formula; symmetry; theory; result
CaMg2Cu2Ge2; R-3m; r²SCAN; "unsigned quadrupole coupling constant (QCC) of Mg 2.40 MHz; max. NQR freq. (Mg) 0.721 MHz; main component Vzz of the EFG tensor at Cu 5.50 ×10²¹ V/m²; quadrupole asymmetry parameter for copper 0.00; unsigned quadrupole coupling constant (QCC) of Cu 29.3 MHz; max. NQR freq. (Cu) 14.6 MHz"
LiSc(IO3)4; P-1; r²SCAN+rVV10; "unsigned quadrupole coupling constant (QCC) of Sc 10.7 MHz; max. NQR freq. (Sc) 2.05 MHz"
Th2CuC2; I4/mmm; r²SCAN; "unsigned quadrupole coupling constant (QCC) of Cu 52.8 MHz; max. NQR freq. (Cu) 26.4 MHz; main component Vzz of the EFG tensor at C 0.33 ×10²¹ V/m²; quadrupole asymmetry parameter for carbon 0.00"
CoTiS2; Pnma; r²SCAN; "unsigned quadrupole coupling constant (QCC) of Ti 27.4 MHz; max. NQR freq. (Ti) 5.75 MHz"
BaLaGaO4; P21/m; r²SCAN; "unsigned quadrupole coupling constant (QCC) of La 65.1 MHz; max. NQR freq. (La) 12.4 MHz; main component Vzz of the EFG tensor at Ga -3.48 ×10²¹ V/m²; quadrupole asymmetry parameter for gallium 0.63; unsigned quadrupole coupling constant (QCC) of Ga 14.4 MHz; max. NQR freq. (Ga) 7.65 MHz"
CaMn(SeO4)2; I-4m2; r²SCAN+U; "unsigned quadrupole coupling constant (QCC) of Mn 11.7 MHz; max. NQR freq. (Mn) 3.52 MHz"
CaMg2Au2Zn2; R-3m; r²SCAN; "unsigned quadrupole coupling constant (QCC) of Mg 0.317 MHz; max. NQR freq. (Mg) 0.095 MHz; main component Vzz of the EFG tensor at Zn 9.64 ×10²¹ V/m²; quadrupole asymmetry parameter for zinc 0.00; unsigned quadrupole coupling constant (QCC) of Zn 28.4 MHz; max. NQR freq. (Zn) 8.53 MHz"
Na3Sr2EuBiSb2; Amm2; r²SCAN+rVV10; "unsigned quadrupole coupling constant (QCC) of Eu 232 MHz; max. NQR freq. (Eu) 69.6 MHz; main component Vzz of the EFG tensor at Bi -21.1 ×10²¹ V/m²; quadrupole asymmetry parameter for bismuth 0.19; unsigned quadrupole coupling constant (QCC) of Bi 215 MHz; max. NQR freq. (Bi) 35.8 MHz"
Mg4In4Sn; I4/mmm; r²SCAN; "unsigned quadrupole coupling constant (QCC) of In 72.2 MHz; max. NQR freq. (In) 11.9 MHz; main component Vzz of the EFG tensor at Sn -11.0 ×10²¹ V/m²; quadrupole asymmetry parameter for tin 0.00"
CsBaSiO3(OH); P21; r²SCAN; "unsigned quadrupole coupling constant (QCC) of Ba 71.0 MHz; max. NQR freq. (Ba) 40.0 MHz; main component Vzz of the EFG tensor at H 2.39 ×10²¹ V/m²; quadrupole asymmetry parameter for hydrogen 0.12; unsigned quadrupole coupling constant (QCC) of H 0.165 MHz; max. NQR freq. (H) 0.129 MHz"
Ca2Au4Zn3Al; P-4m2; r²SCAN; "unsigned quadrupole coupling constant (QCC) of Al 2.25 MHz; max. NQR freq. (Al) 0.675 MHz"
La8PdCu2; C2/m; r²SCAN; "unsigned quadrupole coupling constant (QCC) of Cu 16.2 MHz; max. NQR freq. (Cu) 9.33 MHz"
Mn2CoAu; P4/mmm; r²SCAN; "unsigned quadrupole coupling constant (QCC) of Co 28.6 MHz; max. NQR freq. (Co) 6.14 MHz"
Ca2Ni3RuGe4; P-4m2; r²SCAN; "unsigned quadrupole coupling constant (QCC) of Ru 8.42 MHz; max. NQR freq. (Ru) 2.53 MHz"
BaCaCuTe3; Cmcm; r²SCAN+rVV10; "unsigned quadrupole coupling constant (QCC) of Ca 0.357 MHz; max. NQR freq. (Ca) 0.075 MHz; main component Vzz of the EFG tensor at Cu 0.84 ×10²¹ V/m²; quadrupole asymmetry parameter for copper 0.10; unsigned quadrupole coupling constant (QCC) of Cu 4.44 MHz; max. NQR freq. (Cu) 2.22 MHz"
ScRuAs; P-62m; r²SCAN; "unsigned quadrupole coupling constant (QCC) of Ru 16.4 MHz; max. NQR freq. (Ru) 4.54 MHz"